DFT results

formula  symmetry  system  theory  remark  surface energy [J/m2]
BaZnCl4 (001)  #60  10.2-Å-thick slab  PBEsol  -  0.18
CoNiCuAl2 (11-20)  #156  3.9-Å-thick slab  vdW-DF2  -  1.30
Mg6In8Ga (0001)  #148  12.2-Å-thick slab  HSE06  doubtful: it includes the strain energy of another functional's geometry  0.42
Nb3Cu2  I4/mmm  (110) surface, 4.6 Å film  r2SCAN  -  2.01